Simulation summary

monoclinic ZrO2 (P21/c), Cl on O's site next to Ta on Zr's site, charge +1, spin 1/2, on the O site with 3 Zr at a mean 2.09 Å, about C1 symmetry, nucleus: Cl with 1 Ta at 2.37 Å, 2 Zr at 2.45 to 2.61 Å and 3 O at 2.63 to 2.71 Å, part of the defect, 2.37 Å from the atom with the most spin by r²SCAN on HSE06 geometries (remark: the isotropic part lacks core polarization; in a test radical the isotropic part was over 25% off the all-electron value) => isotropic ³⁵Cl hyperfine coupling a -3.46 MHz, axial ³⁵Cl hyperfine coupling b (A∥ = a + 2b) 1.18 MHz